formula; case; functional; remark; ionisation energy [eV]
InGaSe2; sheet, two layers, turned 180°, Se over In; PBE+D3; doubtful; 5.75